DFT results

- hexagonal Ga2AlN2Sb in P6_3mc, 0.5 GPa: r2SCAN+D3(BJ) relative volume change -0.885 %
- Nb2S5 in Pnma: PBEsol density 3.457 g cm⁻³, average nearest-neighbor distance 2.281 angstrom, unit-cell parameter a 12.10 angstrom, b-axis length 4.587 angstrom, c-axis length 11.98 angstrom, S-site bond distance averaged over the first neighbor shell 2.403 angstrom
- tetragonal barium strontium tin oxide Ba2SrSn2O7 in I4/mmm, 10 GPa: r2SCAN relative volume change -6.385 %
- tetragonal lithium niobium oxide Li3NbO4 in I-42m, using the Li3VO4 cell parameters: HSE06 conduction-band effective mass 2.38 m0